First-principles data

yttrium pentaphosphide (No. 11), -1.6% [010] uniaxial strain by MACE-MPA-0 (machine-learned potential) → energy relative to the unstrained cell 1.727 meV/atom, uniaxial stress, positive in tension -1.649 GPa
Ga2AlP3 (P3m1), +1% biaxial strain in the (0001) plane by DFT (r2SCAN) → energy relative to the unstrained cell 2.459 meV/atom, mean in-plane stress, positive in tension 1.997 GPa
Al2InGa2As5 (No. 8), +2.4% equibiaxial strain in (010) by PET-OMAD-S+D3(BJ) (machine-learned potential) → energy relative to the unstrained cell 10.85 meV/atom, mean in-plane stress, positive in tension 3.075 GPa
InAl5As3P3 (No. 156), -1% equibiaxial strain in (0001) by DFT (r2SCAN) → energy relative to the unstrained cell 2.501 meV/atom, mean in-plane stress, positive in tension -1.804 GPa
Li5HF4 (No. 166), +1% equibiaxial strain in (0001) by r²SCAN+rVV10 → energy relative to the unstrained cell 0.837 meV/atom, mean in-plane stress, positive in tension 1.665 GPa
Sr2Mg2SiGe (No. 99), -0.75% [110] uniaxial strain by PET-OMAD-S (machine-learned potential) → energy relative to the unstrained cell 0.332 meV/atom, uniaxial stress, positive in tension -0.574 GPa
MgZnSeTe (No. 160), +0.8% equibiaxial strain in (0001) by SevenNet-l3i5 (machine-learned potential) → energy relative to the unstrained cell 1.034 meV/atom, mean in-plane stress, positive in tension 0.719 GPa
Ga3P2As (No. 156), -1.5% equibiaxial strain in (0001) by r²SCAN-L → energy relative to the unstrained cell 7.741 meV/atom, mean in-plane stress, positive in tension -3.096 GPa